{"formula": "antiperovskite Mn3PtN", "xc": "DFT-r2SCAN", "ΔEf [eV per atom]": -0.66}
{"formula": "Ni2RuPt", "sg": "P4/mmm", "xc": "DFT-r2SCAN", "ΔEf [eV per atom]": 0.03}
{"formula": "Hf2CuZn3", "sg": "Pmm2", "xc": "DFT-r2SCAN", "ΔEf [eV per atom]": -0.23}
{"formula": "potassium hydrogen pyrosulfate", "sg": "P21/c", "xc": "DFT-r2SCAN", "ΔEf [eV per atom]": -1.51}
{"formula": "Tl2NiAs2O6", "sg": "P-1", "xc": "r²SCAN+U+rVV10", "ΔEf [eV per atom]": -1.13}
{"formula": "K3Y3ZrTe8", "sg": "R-3m", "xc": "r²SCAN+rVV10", "ΔEf [eV per atom]": -1.52}
{"formula": "Na3Tl3CdCl8", "sg": "R-3m", "xc": "r²SCAN+rVV10", "ΔEf [eV per atom]": -1.60}
{"formula": "HfTiMoNi", "sg": "P4mm", "xc": "DFT-r2SCAN", "ΔEf [eV per atom]": -0.24}